Computed values

Within r2SCAN+rVV10, PaHgKCl6 (P-31c, #163) is found to have a field gradient Vzz (Cl) of 3.72 ×10²¹ V/m², a field gradient's asymmetry (Cl) of 0.22, a quadrupole coupling size (Cl) of 7.34 MHz and a highest NQR line (Cl) of 3.70 MHz.

C3H5BrN2O (P21/c, #14) was studied in r2SCAN+rVV10, where its mean Bader charge (C) equals 0.64 e, its mean Bader charge (H) equals 0.33 e, its mean Bader charge (O) equals -0.72 e, its mean Bader charge (N) equals -1.06 e and its mean Bader charge (Br) equals -0.73 e.

NpNaK2Se4 (P2/m, #10) was studied in r2SCAN+rVV10, where its electron effective mass equals 3.80 electron masses.

GdP (Fm-3m, #225) was studied in DFT-r2SCAN, where its states at the Fermi level equals 0.075 per eV per atom.

InMg5 (Cm, #8) was studied in DFT-r2SCAN, where its nearest neighbours (Mg–Mg) equals 3.12 Å and its nearest neighbours (Mg–In) equals 3.14 Å.

Within DFT-r2SCAN, Y3Fe7B2 (R-3m) is found to have a resistivity times mean free path along worst axis of 120 ×10⁻¹⁶ Ω m².

Ta2TiScC4 (P2/m, #10) was studied in DFT-r2SCAN, where its states at the Fermi level equals 0.20 per eV per atom.

RhGaAl4 (I41/amd) was studied in DFT-r2SCAN, where its mean Bader basin volume (Rh) equals 36.8 Å³, its mean Bader basin volume (Ga) equals 30.4 Å³ and its mean Bader basin volume (Al) equals 9.2 Å³.

Within DFT-HSE06, InGeF7 (P21, #4) is found to have a calculated least direct gap of 5.75 eV and a calculated band gap with spin-orbit coupling of 5.75 eV.

Within DFT-r2SCAN, ScAgGa (C2/m) is found to have a resistivity times mean free path along worst axis of 22.6 ×10⁻¹⁶ Ω m².

Within r2SCAN+rVV10, Hf2UNa2Te6 (C2/m, #12) is found to have a magnetisation of 0.12 T and a spin polarisation at Fermi level of 5 %.

VZrP (P4/nmm, #129) was studied in DFT-r2SCAN, where its nearest neighbours (V–P) equals 2.49 Å and its nearest neighbours (Zr–P) equals 2.68 Å.